Simulation summary

Formula; Space group; Case; Theory; Remark; Result
Si; Fd-3m, No. 227; Ga substituting for Si at an extrinsic stacking fault (ESF) on (111), charge state -1; r2SCAN (VASP); -; "Bader charge of Ga at the site nearest the fault plane 0.1 e; closest gallium–silicon contact at the position nearest the plane of the fault 2.374 angstrom; off-site shift Δr(Ga) at the site closest to the fault 0.00 angstrom; net atomic charge of Ga from Bader analysis, far from the fault 0.1 e; distance from Ga to its nearest Si neighbor in the bulk-like region far from the fault 2.376 angstrom; off-center displacement of Ga far from the fault 0.00 angstrom"
clean W(110); -; "reaction [C4H10O3P]H* + HfCp(NMe2)3 → [C4H10O3P]Hf(C5H5)(NMe2)2* + HNMe2 (HfCp(NMe2)3 = (cyclopentadienyl)tris(dimethylamido)hafnium) at a full inhibitor layer of butylphosphonic acid (bound by BuPO3H2 → PC4H10O3* + ½ H2; 5.4 per nm²), supercell area of 1.48 nm²"; rev-vdW-DF2//r2SCAN+rVV10; "not checked against measurements; from a constrained structure, not a true saddle"; "TS energy relative to separated reactants 5.85 eV; activation energy from the adsorbed state 6.46 eV"
junction of face-centered cubic copper (111) and hexagonal close-packed ruthenium (0001) with 6.8 chlorine atoms per square nanometer between them; -; stack order bottom → top, 13:12 coincidence-lattice match, strained by at most 1.4%, twist angle 16° between consecutive crystals' close-packed rows; DFT-PBEsol; "the same calculation in r2SCAN missed its lab check; an idealized interface"; work of separation W_sep at the weakest plane 0.91 J/m2
free-standing (110) slab of monoclinic (P21/c) ZrO2 with 8 cation layers; -; double-sided H2O adsorption, 4 per side per 39 Å² cell; LDA on r2SCAN+rVV10 geometries; the same calculation in r2SCAN+rVV10 missed its lab check; "surface energy γ (mean of both faces, relative to the crystal and free H2O at 0 K) -1.10 J/m2; adsorption energy per H2O relative to the bare film (negative if favorable) -1.603 eV"
the gas-phase dissociation TiF3 → TiF2 + F; -; -; ωB97M-V//ωB97X-D3(BJ); not checked against measurements; dissociation energy at 0 K 6.29 eV
gas-phase reaction WF6 + cyclo[OSiH2OSiH2OSiH2] → W(OSiH2OSiH2OSiH2F)F5; -; "second reactant: a molecular model of a siloxane ring of three Si; surface modeled: silica"; ωB97X-D3(BJ); -; "reacting W-F bond length in reactant 1 1.84 angstrom; MBO of the reacting W–F bond in reactant 1 1.09; Hirshfeld charge of W in the first reactant 0.99 e; internuclear distance of the reacting Si–O bond in the second reactant 1.64 angstrom; Mayer bond order (MBO) of the reactive Si–O bond in the second reactant 1.11; Hirshfeld charge q(Si) at the reaction centre of the second reactant 0.51 e"
alpha-quartz SiO2; P3221, No. 154; N incorporated on the O sublattice next to N incorporated on the O sublattice, charge +1, spin 1/2, about C1 symmetry, nucleus: N with 1 N at 1.38 Å and 2 Si at 1.81 to 1.87 Å, part of the defect and with the most spin; r2SCAN on HSE06 geometries; in a test radical the isotropic part was over 25% off the all-electron value; "isotropic part of the nitrogen-14 hyperfine tensor 31.9 MHz; ¹⁴N anisotropic hyperfine constant b (A∥ = a + 2b) 24.9 MHz"
unimolecular decomposition of CoOF(g) to CoO(g) and F(g); -; -; B2GP-PLYP-D3(BJ)//ωB97X-D3(BJ); "not checked against measurements; spin-contaminated"; dissociation energy at 0 K 5.69 eV
amorphous InGaZnO_x (In/Ga/Zn molar ratio 5/1/6); -; O atom (bonded to 1 Ga and 3 Zn at 1.82 to 2.10 Å), melt-quench model no. 4, without defects; LAK on r2SCAN geometries; "such values missed their lab check; a learned potential made the glass"; ¹⁷O quadrupolar coupling constant C_Q 3.85 MHz
wurtzite AlN; -; N vacancy next to Ga incorporated on the Al sublattice, most stable geometry for each charge state; hybrid DFT (HSE06); not checked against measurements; "change in defect formation energy at -1.5% volumetric strain under hydrostatic deformation, charge state 0 14 meV; change in defect formation energy at +1.5% volumetric strain under hydrostatic deformation, charge state 0 -24 meV; ΔE_form (-2% biaxial strain, (001) plane, q = 0) -94 meV; ΔE_form (+2% biaxial strain, (001) plane, q = 0) -109 meV; change in defect formation energy at -1% strain under uniaxial stress along [100] for charge state 0, most favorable orientation -34 meV; change in defect formation energy at +1% strain under uniaxial stress along [100] for charge state 0, most favorable orientation -44 meV"
BN surface species on an Al3Ta(110) slab with aluminum termination; -; -; rev-vdW-DF2; this method missed its lab check; energy of formation from BH3(g), NH3(g) and H2(g) -0.92 eV
InGaZnO4 in the amorphous state; -; "O atom (bonded to 2 In and 1 Ga; to 2 In and 2 Ga without the defect; 3.27 Å from the defect) at an O vacancy (charge +2; the missing O was bonded to 1 Ga and 3 Zn; nearest metals Zn at 2.1 Å, Zn at 2.6 Å, Zn at 2.7 Å, Ga at 2.9 Å and In at 3.5 Å)"; DFT (r2SCAN); "such values missed their lab check; a learned potential made the glass"; "¹⁷O quadrupolar coupling constant C_Q 4.43 MHz; quadrupolar asymmetry parameter η_Q 0.77"